First-principles data

hydrogen interstitial defect in amorphous In-Ga-Zn oxide of metal composition In:Ga:Zn = 5:1:3, model 2 (168 atoms/cell), Fermi level at EC, reservoir ½H2; HISS (remark: a learned potential made the glass; not checked against measurements; includes a lasting rearrangement of the glass); lowest formation energy over all sites for a hydroxyl next to two trapped electrons at charge -1: -0.47 eV
AlN, aluminum-site palladium (Pd_Al), global-minimum configuration found for each charge state; hybrid DFT (HSE06) (remark: it may have changed its form; not checked against measurements); change in defect formation energy at -2% biaxial strain in the (001) plane for charge state -1, with the Fermi level at the VBM: 425 meV
W [Im-3m, no. 229], migration of a substitutional Ru impurity atom into a neighboring V_W, 2.74 Å hop along (0.5, 0.5, 0.5) in fractional coordinates; PBEsol + a wind-force scattering model (remark: the same calculation in r2SCAN missed its lab check; its sign is often wrong in transition metals); wind effective valence times resistivity, K, with the current parallel to the atomic jump (negative sign for a wind force along the electron flow): -288 uOhm cm
otherwise H-covered Si0.75Ge0.25(001)-2×1, strained to the lattice of Si (−1.0%), reaction Ge2H6(g) → GeH3* + GeH3* (dissociative adsorption; GeH3 goes to the Ge atom and GeH3 to the Si atom) at the two atoms of one dimer (bare Si and bare Ge), 2.36 nm² cell; rev-vdW-DF2//r²SCAN+rVV10 (remark: not checked against measurements; one random arrangement of the alloy); binding energy before reaction (negative if bound): -0.56 eV; product energy referenced to the separated reactants, at the energetically preferred site found: -2.11 eV
one Cs atom on free-standing graphene with a single C vacancy; RPBE on r²SCAN+rVV10 geometries (remark: the same calculation in r2SCAN+rVV10 missed its lab check); binding energy at the most stable site, relative to the free atom (positive = bound): 2.18 eV; ΔETS for atom permeation, referenced to the gas-phase atom: 8.03 eV; lowest-energy-site energy with respect to an adatom on the pristine monolayer: -1.08 eV; ETS for penetration vs. adatom on the pristine sheet: 9.13 eV
oxygen vacancy in amorphous In–Ga–O (In:Ga = 2:1), structure 4, 180 atoms per cell; HSE06 + transition-state theory with r²SCAN prefactors (remark: a learned potential made the glass; not checked against measurements); log10 diffusion coefficient (cm²/s) of the defect with charge +2 at T = 100 °C: -21.1; log10 diffusion coefficient (cm²/s) of the defect with charge +2 at T = 200 °C: -16.9; log10 diffusion coefficient (cm²/s) of the defect with charge +2 at T = 300 °C: -14.1; log10 diffusion coefficient (cm²/s) of the defect with charge +2 at T = 400 °C: -12.2
bare Mo(110) surface, reaction Ru(tmm)(CO)3 → C7H5O3Ru* + H* (by C-H scission; Ru(tmm)(CO)3 = tricarbonyl(trimethylenemethane)ruthenium) at a full inhibitor layer of pyridine (bound by pyridine → C5H4N* + ½ H2; 4.6 per nm²), 1.54 nm² of surface per supercell; rev-vdW-DF2//r²SCAN+rVV10 (remark: not checked against measurements); transition-state energy relative to the separated reactants: 2.13 eV; barrier height measured from the adsorbed state: 2.54 eV; transition-state destabilization by the inhibitor (positive if raised), inhibited minus uninhibited surface at their respective best sites: 6.73 eV; E(adsorbed products) − E(separated reactants): 1.00 eV
an adlayer of acac on Si-terminated PtSi(011) (axes b < a < c), 1.58 nm² cell, acac: acetylacetonate; rev-vdW-DF2 (remark: the program warned about an electronic state); work function at an adsorbate density of 2.5 nm⁻²: 3.25 eV; Bader net charge per adsorbed species (mean) at 2.5/nm²: -1.31 e
an O vacancy near the interface of HfO2/SiO2 on Si(001), 0.8 Å into the amorphous SiO2 from interface 3, the second interface of SiO2 with HfO2, total charge +1, reaction: H in the O vacancy → the vacancy + H on a nearby anion; hybrid DFT (HSE06) (remark: one path at one site in one model; not checked against measurements); forward activation energy: 1.92 eV
4H-SiC, carbon-site gallium (Ga_C), 4H, hex. C site, net charge -1, 1E+20 defects/cc, excl. free-carrier scattering; HSE06 (partly with r²SCAN force constants) + T-matrix and Boltzmann transport (remark: the same calculation in r2SCAN missed its lab check on dopants that give free carriers); average inverse relaxation time for phonon-defect scattering at 2 THz (mass term only): 0.34 ns⁻¹; average inverse relaxation time for phonon-defect scattering at 3 THz (mass term only): 2.1 ns⁻¹; average inverse relaxation time for phonon-defect scattering at 4 THz (mass term only): 9.7 ns⁻¹; average inverse relaxation time for phonon-defect scattering at 6 THz (mass term only): 150 ns⁻¹; average inverse relaxation time for phonon-defect scattering at 8 THz (mass term only): 120 ns⁻¹; average inverse relaxation time for phonon-defect scattering at 12 THz (mass term only): 59 ns⁻¹
amorphous InGaZnO4, O atom (of a hydroxyl; neighbours In at 2.15 Å (which has 6 O), Zn at 2.25 Å (5 O), In at 2.31 Å (6 O); H at 0.975 Å; 0.97 Å from the defect) at interstitial H (charge -1; as a hydroxyl; nearest metals Ga at 2.7 Å, In at 2.8 Å, In at 2.8 Å, Zn at 2.9 Å and In at 2.9 Å); LAK ΔSCF on r²SCAN geometries (remark: a learned potential made the glass; it may ionize in a larger cell; metals trap two of the electrons, and in HSE06 such forms are almost never as stable as charge +1; without the cell's charged background, about 0.2 eV higher per unit of positive charge); O 1s core-level shift (CLS) from the mean O binding energy in the pristine film: 0.87 eV
bare Ru(0001) surface, reaction [C4H7O]* + Hf(OtBu)4 → OtBu* + [C4H7O]Hf(OtBu)3* (Hf(OtBu)4 = tetrakis(tert-butoxo)hafnium) at a full inhibitor layer of butanal (bound by butanal → C4H7O* + ½ H2; 3.8 per nm²), less one molecule per cell,, 10 Pa gas pressure, 1.57 nm² cell; transition-state theory on optB88-vdW//r²SCAN+rVV10 (remark: not checked against measurements; with estimated vibrations); log10 of the net rate per site in s⁻¹ at 150 °C, ignoring competing reactions: -17.9; log10 of the net rate per site in s⁻¹ at 250 °C, ignoring competing reactions: -14.9; log10 of the net rate per site in s⁻¹ at 350 °C, ignoring competing reactions: -13.3
Se-substituted InP (F-43m, 3.12% Se occupancy on the P site, 6.1×10²⁰ cm⁻³), periodic impurity array (q = 0), undoped r2SCAN+rVV10 latt. params., w/o SOC; TASK on r²SCAN geometries (remark: not checked against measurements); Fermi energy measured from the bottom of the conduction band for rigid filling of the undoped host bands with as many electrons: 0.734 eV; Fermi-level DOS of the undoped crystal in the rigid-band approximation (RBA) at the same electron density n: 4e+21 per eV per cm³
SiO2/4H-SiC stack with (0001) and (000-1) interfaces, O atom (bonded to 1 H at 0.96 Å and 1 Si at 1.60 Å with an angle of 119°; 4.8 Å from the defect's centre; 3.5 Å into the amorphous SiO2 from the interface at the Si face (0001) of 4H-SiC) at an O vacancy (charge 0; 3.8 Å into the amorphous SiO2 from the interface at the C face (000-1) of 4H-SiC) in a stack; HSE06 ΔSCF (remark: atoms' shifts narrowly missed their lab check; one small model of the interface); O 1s binding energy shift relative to the average inside the defect-free amorphous SiO2: -0.30 eV
Te segregated at the Σ5 (210)[001] symmetric tilt grain boundary in fcc Cu, one impurity atom per 0.86 nm²; DFT (r2SCAN) (remark: not checked against measurements); FS segregation energy with the solute staying at the site exposed by cleavage, substitutional site in bulk Cu as zero (negative = bound): -3.46 eV
the gas-phase dissociative ionization e⁻ + Cu(NH2) → Cu + NH2⁺ + 2 e⁻; CCSD(T)//ωB97X-D3(BJ) (remark: not checked against measurements); thermochemical threshold at 0 K: 13.78 eV